First-principles data

r2SCAN gives ScMn2BC in Cmcm, orthorhombic a plasma frequency of 2.53 eV, a rms Fermi velocity of 2.55 ×10⁵ m/s, a resistivity times mean free path of 20.5 ×10⁻¹⁶ Ω m², a lowest plasma frequency of 1.30 eV, a highest plasma frequency of 3.07 eV and a resistivity times mean free path along best axis of 15.4 ×10⁻¹⁶ Ω m². r2SCAN gives VCr5Rh6 in Immm, orthorhombic a plasma frequency of 3.40 eV, a rms Fermi velocity of 2.54 ×10⁵ m/s, a resistivity times mean free path of 12.0 ×10⁻¹⁶ Ω m², a lowest plasma frequency of 2.95 eV, a highest plasma frequency of 3.79 eV and a resistivity times mean free path along best axis of 9.42 ×10⁻¹⁶ Ω m².